Computed values

compound & symmetry & system & functional & remark & energy of formation [eV] \\
\hline
Pd2AgSn & P4/mmm & neutral He_i defect, vs. pure elements, 32 atoms/cell & PET-MAD-S 1.6 (machine-learned potential) & - & 2.78 \\
HfAg3S4 & P-43m & neutral Ag_Hf defect, vs. pure elements, 32 atoms/cell & AM05 & doubtful: it includes the strain energy of another functional's geometry & 6.82 \\
Cu2Si & P-62m & neutral Vac_Si defect (site 2 of 2), in the silicon-rich limit, using a cell of 27 atoms & DFT (LDA) & doubtful: it includes the strain energy of another functional's geometry & -0.01 \\
Pt3Ni5GeSi3 & Pm & neutral Vac_Pt defect (14-fold site), vs. pure elements, 24 atoms/cell & PET-OMat-S (machine-learned potential) & doubtful: a label or description may not fit the structure that was computed & 1.29 \\
GaAlS2Se & Cm & neutral Vac_Al defect, vs. pure elements, 30 atoms/cell & r2SCAN+D3(BJ)-ATM & - & 5.54 \\
Ba2Ti5O9 & P4/mmm & neutral Vac_O defect (site 3 of 4), vs. pure elements, 32 atoms/cell & r2SCAN+D3(BJ)-ATM & - & 5.82 \\
Pt9Sn2Bi & P4/mmm & neutral Sn_Pt defect (site 3 of 4), vs. pure elements, 24 atoms/cell & DFT-r2SCAN & - & 2.08 \\
MgY2ScC & P4/mmm & neutral Vac_Y defect, vs. pure elements, 30 atoms/cell & r2SCAN+D3(BJ) & - & 3.91 \\
nickel(II) metavanadate & C2/c & neutral Va_V defect, vs. pure elements, 36 atoms/cell & DFT-HSE06 & - & 15.40 \\
MgZnO2 & P2/m & neutral Vac_O defect (next to 1 Mg and 5 Zn), vs. pure elements, 32 atoms/cell & DFT-HSE06 & doubtful: it includes the strain energy of another functional's geometry & 4.76 \\
Ac2SiBr2 & - & neutral Vac_Br defect in a sheet, vs. pure elements, 35 atoms/cell & PET-OMat-S (machine-learned potential) & - & 3.24 \\
NaIn2GaI4 & P2/m & neutral I_Na defect, vs. pure elements, 32 atoms/cell & WC & doubtful: it includes the strain energy of another functional's geometry & 2.69 \\
HgZn3S4 & R3m & neutral Vac_S defect (site 4 of 8), vs. pure elements, 48 atoms/cell & PET-OMat-S (machine-learned potential) & - & 3.66 \\
Ti2MoAl5 & P4/mmm & neutral Vac_Mo defect, vs. pure elements, 32 atoms/cell & rev-vdW-DF2 & doubtful: it includes the strain energy of another functional's geometry & 0.56 \\
Cr3Ni5 & Cmmm & neutral Vac_Ni defect (site 1 of 3), in the nickel-rich limit, using a cell of 32 atoms & DFT-PBEsol & doubtful & 1.88 \\
WMo3S4Te4 & Cm & neutral Vac_S defect (site 2 of 4), vs. pure elements, 24 atoms/cell & r2SCAN+rVV10 & - & 3.71 \\
RhPt6Au & P4/mmm & neutral Pt_Au defect, vs. pure elements, 32 atoms/cell & DFT-PBEsol & - & -0.25 \\
LiBa5Nb4O15 & R-3m & neutral Vac_Ba defect (site 1 of 3), vs. pure elements, 25 atoms/cell & TM & doubtful: it includes the strain energy of another functional's geometry & 6.92 \\
Hf5AgSn3 & P63/mcm & neutral Hf-on-Sn antisite, 36-atom cell, from the pure elements & r2SCAN+rVV10 & doubtful: it includes the strain energy of another functional's geometry & 1.73 \\
ZrSe2Br2 & C2/m & neutral Se_i defect, vs. pure elements, 30 atoms/cell & AM05 & doubtful: it includes the strain energy of another functional's geometry & 0.99 \\
CaCuO2 & Cmmm & neutral Vac_Cu defect (10-fold site), vs. pure elements, 32 atoms/cell & DFT-PBEsol & - & -0.38 \\
L12 ScIr3 & Pm-3m & neutral Sc_Ir defect, in the scandium-rich limit, using a cell of 32 atoms & DFT-HSE06 & doubtful: it includes the strain energy of another functional's geometry & -1.06 \\
Pd5Cu2Sb & C2/m & neutral Cu vacancy, 32-atom cell, from the pure elements & PET-OMat-S (machine-learned potential) & - & 1.17 \\
Hg3ZnSe2Te2 & Pm & neutral Zn vacancy, 32-atom cell, from the pure elements & SevenNet-l3i5 (machine-learned potential) & - & 1.08 \\